r2SCAN meta-GGA run on Ba₅Pd₂Au₅ intermetallic (space group C2/m) finished: calculated density = 8.62 g/cm3, decomposition energy ΔE_d (compound minus competing phases) = 22 meV per atom, atomization energy per atom = 3.68 eV atom⁻¹, electronic density of states at the Fermi level N(E_F) = 0.51 per eV per atom